According to r²SCAN shifted to the HSE06 gap, orthorhombic LaGaO3 [Pnma] has an a-axis refractive index at 589 nm of 2.09, a n (E ∥ b, λ = 589 nm) of 2.09 and an index of refraction along c at a wavelength of 589 nm of 2.12.